r²SCAN run on In₂AlP₂Sb [Imm2] finished: electron effective mass = 0.11 m_e
GGA-PBEsol run on Hf₆C₅ [C2/m] finished: density of states within about 0.4 eV of the Fermi level = 0.233 states/eV per atom
GGA-PBE run on HfTi₂N₃(110) [I4/mmm], t_film = 6.5 Å finished: density of states within about 0.2 eV of the Fermi level = 0.371 states/eV per atom
HSE06@PBE run on ordered Cd₀.₂₅Zn₀.₇₅S₀.₇₅Se₀.₂₅ [P3m1], biaxially strained by +3% in the ordered crystal's own (0001) plane finished: computed widest gap near the Fermi level = 2.401 eV, computed gap between filled and empty levels = 2.401 eV
WC run on AgSnTeSe(112̄0) [R3m], t_film = 8.4 Å finished: electron affinity = 4.9 eV
PET-OMAD-S+D3(BJ) (machine-learned potential) run on Bi₃Sb₃Se₄Te₅ [P1], neutral tellurium antisite on the selenium site (next to 1 Bi and 2 Sb), 30-atom supercell, elemental reference states finished: formation energy = 0.2 eV
LDA run on antimony phosphate [P2₁/m], 2D slab, number of layers: 2 finished: hole mass (harmonic mean over directions) = 1.627 m_e
LDA run on Hg₂AsI(112̄0) [R3m], t_film = 4.5 Å finished: mean distance to the nearest neighbour = 2.583 Å, distance between the film's outermost nuclei = 3.205 Å, shortest distance between two atoms = 2.501 Å